Calculated properties

With HSE, we obtain for a substitutional Au atom (AuSi) in diamond cubic Si (charge 0, spin 1/2, about C1 symmetry, nucleus: Si with 4 Si at 2.35 to 2.36 Å, 3.81 Å from the atom with the most spin) (remark: not the lowest state that a search found; the ground state is unsure; the isotropic part lacks core polarization) an isotropic hyperfine constant a(²⁹Si) of -20.1 MHz and a ²⁹Si dipolar hyperfine coupling T (A∥ = a_iso + 2T) of -4.61 MHz.
Calculations on the Si–O complex (Si_N–O_i) in β-Si3N4 (charge 0, spin 1/2, on the N site with 3 Si at a mean 1.74 Å, about C1 symmetry, nucleus: Si with 4 N at 1.72 to 1.82 Å, 3.0 Å from the atom with the most spin) with HSE (remark: this charge is never the stable one; the isotropic part lacks core polarization) yield an isotropic hyperfine constant a(²⁹Si) of -19.3 MHz and a ²⁹Si dipolar hyperfine coupling T (A∥ = a_iso + 2T) of -0.66 MHz.
With DD-PBE0 on HSE06 geometries, we obtain for F incorporated on the C sublattice (FC) in 4H-SiC (4H polytype, charge +2, spin 1/2, on the quasi-cubic site of C, about Cs symmetry, nucleus: Si with 3 C at 1.82 to 1.85 Å and 1 F at 1.87 Å, 3.52 Å from the atom with the most spin) (remark: this charge is never the stable one; the isotropic part lacks core polarization) an isotropic hyperfine constant a(²⁹Si) of -16.3 MHz and a ²⁹Si dipolar hyperfine coupling T (A∥ = a_iso + 2T) of -6.18 MHz.
With PBEsol on HSE06 geometries, we obtain for a vacancy of Ge next to interstitial F in zinc-blende SiGe (space group F-43m) (an ordered alloy, charge -1, spin 1, about Cs symmetry, nucleus: Si with 4 Ge at 2.39 to 2.40 Å, 2.39 Å from the atom with the most spin, mean of 2 alike) (remark: the isotropic part lacks core polarization) an isotropic hyperfine constant a(²⁹Si) of -5.07 MHz and a ²⁹Si dipolar hyperfine coupling T (A∥ = a_iso + 2T) of -1.20 MHz.
With r²SCAN on HSE06 geometries, we obtain for C on N's site next to C on N's site in Si2N2O (space group Cmc21) (charge +1, spin 1/2, about C1 symmetry, nucleus: Si with 1 O at 1.61 Å, 2 N at 1.72 Å and 1 C at 1.87 Å, 1.87 Å from the atom with the most spin) (remark: this charge is never the stable one; the isotropic part lacks core polarization) an isotropic hyperfine constant a(²⁹Si) of 28.2 MHz and a ²⁹Si dipolar hyperfine coupling T (A∥ = a_iso + 2T) of 1.44 MHz.
With HSE, we obtain for the Mg–N complex (MgSi–NO) in quartz (SiO2) (space group #154) (charge -1, spin 1, about C1 symmetry, nucleus: Si with 3 O at 1.60 Å and 1 N at 1.76 Å, 1.76 Å from the atom with the most spin) (remark: the isotropic part lacks core polarization) an isotropic hyperfine constant a(²⁹Si) of 32.8 MHz and a ²⁹Si dipolar hyperfine coupling T (A∥ = a_iso + 2T) of -0.72 MHz.